Within DFT (PBEsol), AlIn2Sb3 in Imm2, orthorhombic (same cell size and shape as Ga2AlSb3) is found to have a lowest optical phonon frequency at Γ (imaginary shown as negative) of 21.87 cm^-1. Within MACE-MPA-0 (machine-learned potential), CoAl5 in P4/mmm is found to have a lowest optical phonon frequency at Γ (imaginary shown as negative) of 70.49 cm^-1.